Formula  Space group  System  Functional  Carbon-13 contact hyperfine coupling [MHz]  Anisotropic ¹³C HFC A_aniso (A∥ = A_iso + 2A_aniso) [MHz]  Voronoi spin population of the atom [electrons]
4H-SiC  P63mc  Rh on Si's site, 4H polytype, charge 0, spin 1/2, on the hexagonal site of Si, about Cs symmetry, nucleus: C with 4 Si at 1.88 to 1.89 Å, 4.76 Å from the atom with the most spin  PBEsol on HSE06 geometries  16.4  2.07  0.021